First-principles data

Formula & System & Theory & Remark & Result \\
\hline
a Si vacancy with 2 N in place of 2 C beside it near the interface of nitrided SiO2 on the polar faces of 4H-SiC & 3.2 Å into the 4H-SiC from interface 1, the Si face, (0001), of 4H-SiC against nitrided SiO2 & HSE06 & one site in one model; this method missed its lab check & C-13 Fermi contact hyperfine constant A_iso of the most spin-polarized atom, charge state -1 104.7 MHz \\
near-interfacial C-on-O defect (H added) in Al2O3 (amorphous) on In2O3(001) (bixbyite) & located in bixbyite-type In2O3 at a distance of 6.2 Å from interface 1 & HSE06 & one site in one model; this method missed its lab check & C-13 Fermi contact hyperfine constant A_iso of the most spin-polarized atom, charge state 0 56.1 MHz \\
interstitial C near the interface of SiO2 on Si(001) (model 2) & 1.3 Å into the Si from interface 1, bonded to 3 Si at charge +1, bonded to 3 Si at charge -2 & HSE06 & one site in one model; the defect moves or rebonds away from this site; this method missed its lab check & C-13 Fermi contact hyperfine constant A_iso of the most spin-polarized atom, charge state +1 48.3 MHz \\